Simulation summary

Calculations on Al3C2Hf6N (C2/m, monoclinic) with DFT (PBEsol) yield a formation enthalpy of -0.85 eV/atom.
With SevenNet-l3i5 (machine-learned potential), we obtain for Al4GaN3P2 (C2, monoclinic) a G_Hill of 48.03 GPa, a VRH Young's modulus of 124.9 GPa, a largest normal-mode wavenumber at the simulation cell's Brillouin-zone center of 562.3 1/cm, a mixing energy relative to GaAl4P5 and GaAl4N5 in the I-4 structure of 211.8 meV/atom, a VRH Poisson's ratio of 0.300 and a Vickers hardness predicted by an empirical model of 7.253 GPa.
Calculations on La2O2Te (P-3m1, trigonal) with DFT (PBEsol) yield a Debye temperature ΘD from the average sound velocity of 313.8 K.
With HSE06 hybrid DFT, we obtain for gold gallium aluminum antimonide (AuGa4AlSb6) (P3m1, trigonal) a N(E) within ~0.4 eV of EF of 0.203 states/eV per atom.
With r2SCAN meta-GGA, we obtain for BeCdSeTe (I212121, orthorhombic) a volume per atom of 25.1 A^3/atom.
Calculations on AsCdInS (R3m, rhombohedral) with r2SCAN meta-GGA yield a theoretical density of 5.126 g cm⁻³, an average nearest-neighbor distance of 2.574 angstrom, a lattice parameter a of 4.252 angstrom, a unit-cell edge length c of 20.74 angstrom and a mean distance between the indium site and the 4 closest atoms of 2.587 angstrom.
With DFT (PBEsol), we obtain for Pt3Ag2Cu intermetallic (P-3m1, trigonal) a N(E) within ~0.2 eV of EF of 0.417 states/eV per atom, a G_Hill of 68.74 GPa, a VRH Young's modulus of 185.8 GPa, a stiffness matrix element C11 of 357.3 GPa, a stiffness matrix element C12 of 152.3 GPa and a stiffness matrix element C13 of 138.4 GPa.
Calculations on NbSbSi (P4/nmm, tetragonal) with MS1 yield a N(E) within ~0.2 eV of EF of 0.158 states/eV per atom.
Calculations on thallium sodium indium fluoride (Tl2NaInF6) (I4/m, tetragonal) with DFT (PBEsol) yield an effective mass of electrons of 0.55 m_e.
In the lab, MgTiO3 (geikielite, R-3) shows a band gap of 3.7 eV. Calculations on LiNbO3-type MgTiO3 (R3c) with AM05 yield a calculated band gap Eg of 3.58 eV.
With SevenNet-l3i5 (machine-learned potential), we obtain for TiNiAgAl (F-43m) (at 8 GPa) (remark: without LO-TO splitting) a highest-frequency Γ mode without LO–TO splitting of 275 1/cm.
Calculations on molybdenum tungsten oxide (MoW3O12) (Cm, monoclinic) with PET-MAD-S 1.6 (machine-learned potential) yield a largest normal-mode wavenumber at the simulation cell's Brillouin-zone center of 1016 1/cm.
Experimentally, unstrained BN (phase not stated) has a band gap of 6.0 eV (indirect). With GW (G₀W₀@PBEsol), we obtain for w-BN (-1.5% uniaxial deformation along [11-20]) a calculated band gap Eg of 6.62 eV.
Calculations on HgNa2S4Si (I-42m, tetragonal) (uniaxial strain ∥ [110]: -4.5%, transverse dimensions constant) with HISS yield a calculated direct gap Eg,dir of 3.429 eV, an energy difference ΔE with respect to the unstrained lattice of 13.44 meV/atom and a σ_uniaxial (tensile > 0) of -4.076 GPa.
With HSE06 hybrid DFT, we obtain for niobium palladium germanide (NbPdGe) (I4mm, tetragonal) (remark: doubtful: it includes the strain energy of another functional's geometry) a formation enthalpy of -0.36 eV/atom.
With r2SCANh, we obtain for Al3InP2Sb2 (Cmm2, orthorhombic) a calculated band gap Eg of 1.28 eV.
With PET-OMat-S (machine-learned potential), we obtain for AsSb3Se2Y6 (C2, monoclinic) a vt (polycrystal) of 2.588 km s⁻¹ and a Debye temperature ΘD from the average sound velocity of 284.8 K.
Calculations on AsMg2P3 (C2, monoclinic) with DFT (PBEsol) (remark: doubtful) yield a one-third of the trace of the high-frequency dielectric tensor of 9.867 and a direction-averaged n(0) of 3.141.
With PET-OMat-S (machine-learned potential), we obtain for Ba2CaWO6 (C2/m) (+2% uniaxial strain along [001], other dimensions held) an energy difference ΔE with respect to the unstrained lattice of 3.449 meV/atom and a σ_uniaxial (tensile > 0) of 3.519 GPa.
Calculations on TiFeIrZn intermetallic (F-43m, cubic) with DFT-LDA yield a K0 of 236 GPa.
Calculations on InS6Sb2Sc (R3m, rhombohedral) (-3% (0001) biaxial strain) with GW (G₀W₀@PBEsol) yield a calculated direct gap Eg,dir of 1.261 eV.
With DFT (PBEsol), we obtain for copper vanadium oxide (CuV2O6) (P-1, triclinic) (+0.5% uniaxial deformation along [001]) (remark: without LO-TO splitting) a highest-frequency Γ mode without LO–TO splitting of 944 1/cm.
Calculations on CaO2 (Immm) (at 2.5 GPa) with HSE06 hybrid DFT yield a calculated band gap Eg of 4.09 eV.
Calculations on Nb2Ir3 intermetallic (Immm, orthorhombic) with mBEEF yield a formation enthalpy of -0.51 eV/atom.